Calculated properties

With r2SCANh, we obtain for Sn₂Ge₃Se₂Te₃ (Imm2) a calculated band-gap energy of 0.39 eV. With PET-OMAD-S (machine-learned potential), we obtain for MgGeTe₂ (P4/mmm) (remark: without LO-TO splitting) a highest optical phonon frequency at Γ of 189 cm^-1.